{"formula": "MoCuNi2 intermetallic", "sg": "I4/mmm, No. 139", "xc": "r²SCAN", "formation energy [eV per atom]": 0.11}
{"formula": "Hg3Sn2Se2Te3", "sg": "R3m, No. 160", "xc": "MACE-MPA-0 (machine-learned potential)", "formation energy [eV per atom]": -0.18}
{"formula": "CaO3", "sg": "Aea2", "xc": "DFT-LDA", "formation energy [eV per atom]": -1.73}
{"formula": "Hg5ZnS2Te4", "sg": "P3m1, No. 156", "xc": "GGA-PBEsol", "formation energy [eV per atom]": -0.19}